GGA-PBE run on ordered Ta0.5Nb0.5N(100) (space group Imm2, orthorhombic), 7.4 Å film finished: DOS within ~0.2 eV of EF = 0.530 states/eV per atom
GGA-PBEsol run on Ba2IrO4, (001)-cut slab, about 13 Å thick (on the ordered crystal's own axes), with Sr for the outermost Ba finished: DOS within ~0.2 eV of EF = 0.542 states/eV per atom
GGA-PBE run on Ta2V3CN4(110) (space group I4/mmm, tetragonal), 6.3 Å film finished: DOS within ~0.2 eV of EF = 0.647 states/eV per atom
rev-vdW-DF2 run on VTaC2(10-10) (space group R-3m, rhombohedral), 5.2 Å film finished: DOS within ~0.2 eV of EF = 0.502 states/eV per atom
r²SCAN run on Pd2PtCo3O6(100) (space group C2/m, monoclinic), 9.8 Å film finished: DOS within ~0.2 eV of EF = 0.386 states/eV per atom
r²SCAN run on PdSi (palladium monosilicide) (space group P2_13, cubic), (001) surface, 7.3 Å film finished: DOS within ~0.2 eV of EF = 0.301 states/eV per atom
GGA-PBE run on tetragonal Fe2As (space group P4/nmm), (100) surface, 9.2 Å film finished: DOS within ~0.2 eV of EF = 0.899 states/eV per atom, spin polarization near EF = -47.68 %, maximum site-projected spin moment = 2.644 Bohr magnetons
GGA-PBE run on TiCo6Ge6(10-11) (space group P6/mmm, hexagonal), 3.8 Å film finished: DOS within ~0.2 eV of EF = 1.112 states/eV per atom
GGA-PBEsol run on ZnO (zinc monoxide), (100)-cut slab, about 11 Å thick, with Cu for the outermost Zn (remark: doubtful: a missing or small moment may come from starting with too little spin, or none) finished: DOS within ~0.2 eV of EF = 0.286 states/eV per atom
GGA-PBEsol run on AgPb (space group Pm-3m), (110) surface, 7.8 Å film finished: DOS within ~0.2 eV of EF = 0.504 states/eV per atom
WC run on WMoSi4 (space group Cmme), (110) surface, 3.9 Å film finished: DOS within ~0.2 eV of EF = 0.518 states/eV per atom
GGA-PBE run on Ru2Al3, (001) film, about 7 Å thick, with Co for the outermost Al finished: DOS within ~0.2 eV of EF = 1.550 states/eV per atom, spin polarization near EF = -31.87 %, maximum site-projected spin moment = 2.077 Bohr magnetons
GGA-PBEsol run on δ′-NbN (space group P63/mmc) finished: DOS within ~0.2 eV of EF = 0.200 states/eV per atom, average electron speed at the Fermi level = 4.783 10⁵ m/s
BLYP run on AlB2-type ThAl2(11-20), 8.8 Å film finished: DOS within ~0.2 eV of EF = 0.920 states/eV per atom
LDA run on NiCu2 (space group C2/m, monoclinic) finished: DOS within ~0.2 eV of EF = 0.723 states/eV per atom
r²SCAN run on CuAuSn(001) (space group I4/mmm, tetragonal), 6.4 Å film (remark: doubtful) finished: DOS within ~0.2 eV of EF = 0.337 states/eV per atom
GGA-PBEsol run on MgGaN(100) (space group P4/nmm, tetragonal), 4.8 Å film (remark: doubtful) finished: DOS within ~0.2 eV of EF = 0.143 states/eV per atom
GGA-PBE run on ScAu2, (001)-cut slab, about 13 Å thick finished: DOS within ~0.2 eV of EF = 0.661 states/eV per atom
LDA run on Ti2VCN2(010) (space group Immm, orthorhombic), 6.2 Å film finished: DOS within ~0.2 eV of EF = 0.430 states/eV per atom
GGA-PBE run on IrPt2 (space group Immm) finished: DOS within ~0.2 eV of EF = 1.737 states/eV per atom
r²SCAN run on TiFe, (110) film, about 12 Å thick, with Ru for the outermost Fe finished: DOS within ~0.2 eV of EF = 0.529 states/eV per atom
revPBE run on hcp copper(0001), 14.9 Å film finished: DOS within ~0.2 eV of EF = 0.342 states/eV per atom
GGA-PBEsol run on BaIn2SiGe (space group I4mm, tetragonal) (remark: doubtful) finished: DOS within ~0.2 eV of EF = 0.385 states/eV per atom
GGA-PBE run on TiSi (space group Cmmm), (100) surface, 7.3 Å film finished: DOS within ~0.2 eV of EF = 0.731 states/eV per atom
rSCAN run on Ga2Cu (space group Fm-3m) finished: DOS within ~0.2 eV of EF = 0.292 states/eV per atom, average electron speed at the Fermi level = 12.97 10⁵ m/s
AM05 run on ordered W0.8Mo0.2(0001) (space group R-3m, rhombohedral), 9.1 Å film finished: DOS within ~0.2 eV of EF = 0.703 states/eV per atom
r²SCAN run on Na2CdSi(110) (space group F-43m, cubic), 9.9 Å film (remark: doubtful) finished: DOS within ~0.2 eV of EF = 0.039 states/eV per atom
GGA-PBE run on BaSb2 (space group C2/m), (010) surface, 12.9 Å film finished: DOS within ~0.2 eV of EF = 0.519 states/eV per atom
GGA-PBE run on Co3Pd(110) (space group Pmmm, orthorhombic), 6.2 Å film finished: DOS within ~0.2 eV of EF = 1.117 states/eV per atom, spin polarization near EF = -82.89 %, maximum site-projected spin moment = 1.853 Bohr magnetons
GGA-PBEsol run on RuIr(11-20) (space group P-6m2, hexagonal), 4.1 Å film finished: DOS within ~0.2 eV of EF = 1.821 states/eV per atom
GGA-PBE run on Ti2InN3 (space group P-3m1), (10-10) surface, 8.0 Å film finished: DOS within ~0.2 eV of EF = 0.291 states/eV per atom
GGA-PBE run on ordered Hf0.5Ti0.5SSe (space group P2/m, monoclinic), 2D form, 2 layers (remark: doubtful) finished: DOS within ~0.2 eV of EF = 0.109 states/eV per atom